Calculated properties

1. TaReS3Te in P3m1: r2SCAN+D3(BJ) (remark: doubtful) formation energy from the elements -0.6 eV per atom
2. HfZr2SnO8 in P-42m: GGA-PBEsol formation energy from the elements -3.0 eV per atom
3. inverse Heusler Fe2CoSi: AM05 formation energy from the elements -0.5 eV per atom
4. RbCaSbCl6 in P312: HSE formation energy from the elements -1.7 eV per atom